Computed values

According to DFT-r2SCAN, cubic CdF2 (at 300 kelvin) has a frequency below which heat is carried (50%) of 99 cm-1 and a frequency below which heat is carried (90%) of 262 cm-1.